First-principles data

According to DFT (LDA), NiSiAs [F-43m] has a frequency of the lowest Γ-point optical mode (negative values denote imaginary frequencies) of 186.9 cm⁻¹.
According to DFT (PBEsol), trigonal ordered In0.25Al0.75P0.5As0.5 [P3m1, No. 156] (using the GaAl3P2As2 cell parameters) has a frequency of the lowest Γ-point optical mode (negative values denote imaginary frequencies) of 38.44 cm⁻¹.
According to PET-OMAD-S (machine-learned potential), hcp Cu [P6_3/mmc, No. 194] (3 GPa) has a frequency of the lowest Γ-point optical mode (negative values denote imaginary frequencies) of 108.2 cm⁻¹.
According to MACE-MPA-0 (machine-learned potential), monoclinic ordered Mg0.5Zn0.5O [Cm, No. 8] has a frequency of the lowest Γ-point optical mode (negative values denote imaginary frequencies) of 107.0 cm⁻¹.
According to DFT (LDA), tetragonal ScZn4 [I4/mmm, No. 139] has a frequency of the lowest Γ-point optical mode (negative values denote imaginary frequencies) of -27.83 cm⁻¹.
At the DFT (PBEsol) level, cubic NbMnCoAl [F-43m, No. 216] (-1.5% biaxial strain parallel to (001)) shows a frequency of the lowest Γ-point optical mode (negative values denote imaginary frequencies) of 222.6 cm⁻¹.
According to rVV10, rhombohedral GeSb2S4 [R-3m, No. 166] has a frequency of the lowest Γ-point optical mode (negative values denote imaginary frequencies) of 12.03 cm⁻¹.
According to Stillinger-Weber (force field), hexagonal Hg3Se2Te [P6_3mc, No. 186] has a frequency of the lowest Γ-point optical mode (negative values denote imaginary frequencies) of 19.92 cm⁻¹.